Calculated properties

| formula | system | theory | remark | ΔH_f (q = 0) [eV] |
|---|---|---|---|---|
| interstitial O near the interfaces of the Si(001)/SiO2/ZrO2 stack | 0.2 Å into the amorphous SiO2 from interface 3, the second interface of SiO2 with ZrO2, bonded to 1 O + 2 Zr at charge 0, bonded to 2 Zr at charge -2, Fermi level at the VBM of Si, against O2 molecules | HISS | one site in one model; not checked against measurements | 0.92 |